Within MACE-MPA-0 (machine-learned potential), barium aluminum niobate (P4/mmm, tetragonal) (at the lattice parameters of Pb2AlNbO6) is found to have a K0 of 180 GPa.
B1 Bi1 O4 (I-4, tetragonal) was studied in AM05, where its K0 equals 33 GPa.